{"compound": "hydroxylated monoclinic HfO2(-111), with 2.3 terminal OH and 2.3 bridging OH per nm²", "system": "surface Hf atom (bonded to 6 O, and to C of the adsorbate; 1.6 Å below the adsorbate-free surface's top heavy atom) beside the adsorbed product of the step O-H* + AlMe3 → O-AlMe2* + CH4, coverage 0.76 per nm²", "method": "PBEsol ΔSCF on r2SCAN+rVV10 geometries", "remark": "its lab check passed, but had no case like this; its calibration, in a metal, may not carry over; the product may have lower forms; less sure for a transition metal in a compound", "Hf 4f7/2 core ionization energy (relative to the vacuum level of the surface with no adsorbate, calibrated using one experimental peak) [eV]": 21.17}